## HfTiTa2Se2Te6 (space group P1)
LDA results
electronic DOS in a window of about ±0.4 eV centered on the Fermi energy: 0.564 states/eV per atom